Simulation summary

r2SCAN+rVV10 predicts that SiSeS (P2₁/c) has a r2SCAN Boltzmann-transport lattice thermal conductivity κl along the best-conducting direction at 300 K of 6.89 W m⁻¹ K⁻¹.

strained cells' levels (r2SCAN, without spin-orbit coupling) predicts that TlSbP₂S₆ (P2₁) has a conduction-band deformation potential of 0.6 eV.

r2SCAN, of the electrons alone, at long wavelengths predicts that wurtsalt ZnZrN₂ has an optical birefringence of 0.289 and a RI of 2.819.

the Boltzmann equation for a metal (on r2SCAN's electron-phonon coupling, with PBEsol's spin-orbit correction) gives W (spin-orbit: if heavy) an intrinsic (phonon-limited) resistivity ρe-ph at T = 300 K (r²SCAN plus SOC correction, if any) of 5.19 uOhm cm, a minimum over directions of the phonon-limited resistivity ρ at 300 K (r2SCAN, with SOC correction if any) of 5.19 uOhm cm, a ratio of worst-direction to best-direction resistivity in r2SCAN, after any SOC correction of 1.00, an electron mean free path λ (300 K) of 22.0 nm, a Drude momentum relaxation time of electrons at 300 K in r2SCAN, with any spin-orbit coupling correction included of 20.6 fs and a line resistivity at 8 nm linewidth and 300 K (square cross-section, r2SCAN with any spin-orbit coupling correction) of 19.9 uOhm cm.

r2SCAN+rVV10 predicts that Ba₂PdZn (R3m) has a density ρ of 5.00 g/cm3 and a cohesive energy of the solid of 3.07 eV atom⁻¹.

HSE predicts that ZrVF₆ (Fm-3m) (temperature: 300) has a 4-phonon scattering normalised by total scattering for heat-transporting modes at 300 K (phonon Boltzmann equation, HSE06 hybrid DFT) of 29.0 % and a Λ50 at 300 K (phonon BTE, HSE06) of 8.5 nm.

r²SCAN predicts that Sr₃Ir₂O₉ (R-3c) has a max. atomic moment of 0.93 μB, a magnetic polarization J of 0.00 T and an energy by which FM order is favored over the best competing order of -92 meV per magnetic atom.

r²SCAN predicts that AgFeV2O7 (P-1) has a density ρ of 4.45 g/cm3, an E_hull (compound itself excluded from the hull) of -1 meV per atom and a cohesive energy of the solid of 5.37 eV atom⁻¹.